First-principles data

cubic gallium arsenide, Zn_i, charge +2, no free-carrier scattering, 1e20 defects/cm³ | HSE06 (partly with r²SCAN force constants) + T-matrix and Boltzmann transport (remark: the same calculation in r2SCAN missed its lab check on dopants that give free carriers; the defect's scattering is probably a little low) | average defect scattering rate of 0.5 THz phonons from the force-constant difference alone 0.010 ns⁻¹ | average defect scattering rate of 1 THz phonons from the force-constant difference alone 0.23 ns⁻¹ | average defect scattering rate of 1.5 THz phonons from the force-constant difference alone 3.0 ns⁻¹ | average defect scattering rate of 2 THz phonons from the force-constant difference alone 55 ns⁻¹ | average defect scattering rate of 3 THz phonons from the force-constant difference alone 33 ns⁻¹ | average defect scattering rate of 4 THz phonons from the force-constant difference alone 75 ns⁻¹